First-principles data

With DFT-PBE, we obtain for the iron nickel boride FeNiB<sub>2</sub> in No. 38 (+1% (001) biaxial strain) a net magnetization of 0.25 μ_B/atom.
Calculations on cubic Laves phase TaCo<sub>2</sub> with DFT-PBEsol yield a net magnetization of 0.13 μ_B/atom.